Computed values

interface between Ag3Ir and a-HfO2 / r²SCAN (remark: a learned potential made the glass; this method failed a lab check: effective work function on HfO₂) / Φm,eff 4.171 eV
amorphous Si0.9Mg0.1O1.9 on InSb / r²SCAN (remark: a learned potential made the glass; this method failed its lab check) / density of the dielectric 2.335 g/cm³ / insulator's high-frequency relative permittivity ε∞ 2.215
Ba on 6H-SiC(0001) / r2SCAN with HSE06 band edges (remark: this method failed its lab check) / electron injection barrier 0.90 eV / hole injection barrier 2.01 eV
β-Ga2O3/β-Al1.5In0.5O3 heterojunction on a (001) β-Al1.5In0.5O3 substrate / a dielectric-dependent hybrid + spin-orbit coupling / barrier height for electrons going from β-Ga2O3 to β-Al1.5In0.5O3 0.811 eV / computed band gap of β-Ga2O3 5.037 eV / computed band gap of β-Al1.5In0.5O3 6.105 eV
interface between Ga3Cu and a-Al2O3 / r²SCAN (remark: a learned potential made the glass; this method failed a lab check: effective work function on HfO₂) / Φm,eff 3.860 eV
F-43m BAs(110) on I-42d SiO2(001) / r2SCAN+rVV10 with HSE06 band edges / barrier height for holes going from BAs to SiO2 4.52 eV / barrier height for electrons going from SiO2 to BAs -1.56 eV
a-B0.6Ta0.4O1.9 deposited on 4H-SiC / r2SCAN with hybrid band edges (remark: a learned potential made the glass) / valence band offset (barrier for holes from 4H-SiC into B0.6Ta0.4O1.9) 2.686 eV
F-43m CdSe(110) on F-43m InAs(110), fit 2 / r2SCAN+rVV10 / work of separation 0.47 J m-2 / d_min across the interface 2.45 Å / interfacial dipole step Δ_dip 0.14 eV
cubic Mg3NF3(100)/cubic HfPdSn(100) interface / r2SCAN+rVV10 / work of separation 1.04 J m-2 / minimum atom–atom distance between film and substrate 2.07 Å / interface dipole (ID) -1.39 eV
Fm-3m Li2S(111) on Fm-3m Na2Se(111) / r2SCAN+rVV10 / work of separation 0.35 J m-2 / minimum atom–atom distance between film and substrate 2.45 Å / interface dipole (ID) 0.35 eV
orthorhombic Mo2C(010)/tetragonal TiAl3(101) interface / r2SCAN+rVV10 / work of separation 4.70 J m-2 / minimum atom–atom distance between film and substrate 1.96 Å / contact potential difference -0.07 eV
Zn0.3125Cd0.6875S/GaAs0.9375Sb0.0625 heterojunction on a (110) GaAs substrate / HSE06 + spin-orbit coupling / barrier height for holes going from Zn0.3125Cd0.6875S to GaAs0.9375Sb0.0625 -1.570 eV / computed band gap of Zn0.3125Cd0.6875S 2.363 eV / computed band gap of GaAs0.9375Sb0.0625 1.146 eV